Formula  Symmetry  Case  Theory  Remark  Substitutional energy [eV]
Cr3Ir  Pm-3n  Mo substituting for Ir, 1 in 8  r2SCAN+rVV10+SOC  -  0.96
rhombohedral In6PAs5  R3  substitutional Sn impurity at the As site (site 2 of 3), 1 out of 20  r2SCAN+D3(BJ)  doubtful  1.74
tetragonal Ga4InAu3Ca2  P-4m2  substitutional Zn impurity at the In site, 1 out of 4  MACE-MPA-0 (machine-learned potential)  -  -0.14
monoclinic InSc2Y3N6  C2  substitutional Sr impurity at the Y site (site 1 of 3), 1 out of 9  HSE06  doubtful: it includes the strain energy of another functional's geometry  4.92
WPt6Au  P4/mmm  Pd substituting for Au, 1 in 4  r2SCAN+SOC  doubtful: it includes the strain energy of another functional's geometry  -0.24
HfZr2PtSe8  P2/m  Te substituting for Se (next to 2 Pt and 1 Zr), 1 in 16  MACE-MPA-0+D3(BJ) (machine-learned potential)  -  0.23
tetragonal Al5NbTi2  I4/mmm  substitutional Ga impurity at the Al site (next to 8 Al and 4 Nb), 1 out of 25  HSE06  doubtful: it includes the strain energy of another functional's geometry  0.12
NpP  Fm-3m  Ta substituting for Np, 1 in 16  LDA  -  -0.63
orthorhombic MgSiN2  Pna21  V substituting for Si, 1 in 8  r²SCAN  -  1.57
La3SnO2  I4/mmm  P substituting for O, 1 in 10  r2SCAN+D3(BJ)  -  4.71
Sn2SiGe3  Pmm2  Bi substituting for Ge (next to 2 Ge and 2 Si), 1 in 12  PBEsol  doubtful  0.83
tetragonal AlZnCu2Te4  I-42m  substitutional S impurity at the Te site, 1 out of 16  HSE06  -  -0.50